First-principles data

formula	system	method	remark	energy relative to the same capacitor with the film in the polar phase [meV per formula unit]	ΔE_interfaces+field relative to the polar capacitor [J m⁻²]
shorted capacitor of monoclinic (P21/c) ZrO2 (001) between RuAl(110) electrodes	8 cation planes thick, clamped to the polar phase's lattice, twofold axis a along the polar phase's long axis, CsCl-type RuAl strained to fit the film, abrupt single-domain model	PBEsol on r2SCAN+rVV10 geometries	not checked against measurements	-45	0.01